First-principles data

DFT-r2SCAN gives a (110)-oriented Ga-III surface (10.0 Å film) a vacuum work function of 4.38 eV. Experiment gives Ga (Cmce) a work function of 4.12 eV (photoelectric).

DFT-r2SCAN gives the (001) surface of MgAgBi [P4/nmm] (20.6 Å film) (remark: doubtful) a vacuum work function of 3.69 eV.

DFT-PBEsol gives the (11$\bar{2}$0) face of PtPd$_5$ intermetallic [#187] (5.4 Å film) a vacuum work function of 5.20 eV.

DFT-r2SCAN gives the (10$\bar{1}$0) face of magnesium copper arsenide (MgCuAs) [#186] (10.6 Å film) (remark: doubtful) a vacuum work function of 4.44 eV.

DFT-HSE06 gives the (110) face of Ti$_8$Ta intermetallic [#139] (12.2 Å film) a vacuum work function of 3.87 eV.

r2SCAN+D3(BJ) predicts that the (110) face of Sc$_5$ZrAu$_4$ intermetallic [#123] (9.3 Å film) has a vacuum work function of 3.58 eV.

DFT-PBEsol predicts that the (11$\bar{2}$0) face of yttrium rhodium aluminum germanide (YRhAl$_4$Ge$_2$) [#166] (6.1 Å film) has a vacuum work function of 4.34 eV.

DFT-PBEsol predicts that a (100)-oriented CeTeCl surface [#129] (4.4 Å film) has a vacuum work function of 4.35 eV.